Simulation summary

According to r2SCAN, the (103) surface of LaCo2As2 (I4/mmm) (ending in Co over As) has a sphere-integrated magnetic moment of the topmost cobalt atoms of 1.75 μ_B. According to r2SCAN, the (001) surface of beta-Mo3Gd2O12 (P-421m, tetragonal) (top layer O, then Mo) has a sphere-integrated magnetic moment of the topmost gadolinium atoms of 6.85 μ_B. According to r2SCAN, the (011) surface of V3La5O7S6 (Pmmn, orthorhombic) (top layer LaOS, then O) has a sphere-integrated magnetic moment of the topmost vanadium atoms of 1.02 μ_B. According to r²SCAN+U, the (100) surface of FeNdO3 (Pnma, orthorhombic) (top layer 2 O, then Nd) (remark: 4f moments left out) has a sphere-integrated magnetic moment of the topmost iron atoms of 3.77 μ_B. At the r2SCAN level, the (001) surface of CoZrSi (Pnma, orthorhombic) (top layer Zr, then Si) shows a sphere-integrated magnetic moment of the topmost cobalt atoms of 1.32 μ_B. At the r²SCAN+rVV10 level, the (010) surface of C5H5CoN5O3 (P-1, triclinic) (top layer N, then H) shows a sphere-integrated magnetic moment of the topmost cobalt atoms of 2.54 μ_B. According to r²SCAN+U, the (10-2) surface of MgFeC2O6 (P-1, triclinic) (top layer 2 O, then MgFeC2O2) has a sphere-integrated magnetic moment of the topmost iron atoms of 3.43 μ_B. At the r²SCAN+rVV10 level, the (010) surface of C9H10CeNO12 (P-1, triclinic) (top layer half a plane of H, then H) shows a sphere-integrated magnetic moment of the topmost cerium atoms of 0.94 μ_B. At the r²SCAN+U level, the (100) surface of MoCa2O4 (Pbca, orthorhombic) (top layer O, then O and Ca2Mo) shows a sphere-integrated magnetic moment of the topmost molybdenum atoms of 0.88 μ_B. At the r²SCAN+rVV10 level, the (10-1) surface of KCeGeSe4 (P21) (ending in Ce over Se) shows a sphere-integrated magnetic moment of the topmost cerium atoms of 1.02 μ_B. At the r2SCAN level, the (010) surface of IrCuSr3O6 (C2/c, monoclinic) (top layer Sr2O2, then Sr) shows a sphere-integrated magnetic moment of the topmost copper atoms of 0.63 μ_B and a sphere-integrated magnetic moment of the topmost iridium atoms of 0.43 μ_B. At the r2SCAN level, the (001) surface of Pd5MnS (P4/mmm, tetragonal) (top layer half a plane of S, then 2 Pd) shows a sphere-integrated magnetic moment of the topmost manganese atoms of 4.24 μ_B. At the r2SCAN level, the (101) surface of CrSb2 (Pnnm) (ending in Sb over Cr) shows a sphere-integrated magnetic moment of the topmost chromium atoms of 3.44 μ_B. According to r²SCAN+U, the (100) surface of Zr2MnNaF11 (C2/m, monoclinic) (top layer half a plane of F, then F) has a sphere-integrated magnetic moment of the topmost manganese atoms of 4.18 μ_B. At the r2SCAN level, the (100) surface of kullerudite (NiSe2) (top layer half a plane of Ni, then Se) shows a sphere-integrated magnetic moment of the topmost nickel atoms of 0.15 μ_B. At the r2SCAN level, the (10-10) surface of 6H-perovskite Ru2MgBa3O9 (top layer Ba2O2 (out of Ba2Ru2O2), then 2 O, 2 Ru (out of Ba2Ru2O2) and 4 O) shows a sphere-integrated magnetic moment of the topmost ruthenium atoms of 1.33 μ_B. At the r2SCAN level, the (001) surface of CoZr2P (P21/m, monoclinic) (top layer Zr, then P) shows a sphere-integrated magnetic moment of the topmost cobalt atoms of 0.01 μ_B. At the r2SCAN level, the (0001) surface of Mn2CaP2 (P-3m1, trigonal) (top layer half a plane of Ca, then P) (remark: The ionisation energy lies outside the usual range, so it may be wrong) shows a sphere-integrated magnetic moment of the topmost manganese atoms of 3.82 μ_B. According to r²SCAN+U+rVV10, the (001) surface of CoSb2S2O4F12 (P-1, triclinic) (top layer F, then F and O) has a sphere-integrated magnetic moment of the topmost cobalt atoms of 2.65 μ_B. At the r2SCAN level, the (101) surface of ordered Zr1.5Ti0.5Bi (Immm, orthorhombic) (top layer half a plane of Ti, then Zr) shows a sphere-integrated magnetic moment of the topmost titanium atoms of 1.25 μ_B. According to r2SCAN, the (101) surface of MnNdPO (P4/nmm, tetragonal) (top layer P, then MnO) (remark: 4f moments left out) has a sphere-integrated magnetic moment of the topmost manganese atoms of 3.81 μ_B. At the r²SCAN+rVV10 level, the (011) surface of CuCsBr3 (C2221, orthorhombic) (top layer half a plane of Br, then CuBr) shows a sphere-integrated magnetic moment of the topmost copper atoms of 0.49 μ_B. At the r²SCAN+U level, the (10-2) surface of angelellite (Fe4O11As2) (top layer O, then O and O) shows a sphere-integrated magnetic moment of the topmost iron atoms of 3.91 μ_B. At the r²SCAN+U level, the (10-1) surface of MnCoNd2O6 (P21/c, monoclinic) (top layer O, then O, O and Nd2CoMn) (remark: 4f moments left out) shows a sphere-integrated magnetic moment of the topmost cobalt atoms of 2.47 μ_B and a sphere-integrated magnetic moment of the topmost manganese atoms of 2.69 μ_B.